DFT results

## hexagonal MnPdSi in P-62m
PET-OMat-S (machine-learned potential) results
modulus of rigidity (Hill average): 49.07 GPa
aggregate Young's modulus Y (VRH): 131.9 GPa
single-crystal elastic constant C11: 188.9 GPa
single-crystal elastic constant C12: 118.8 GPa
single-crystal elastic constant C13: 115.5 GPa
single-crystal elastic constant C33: 192.5 GPa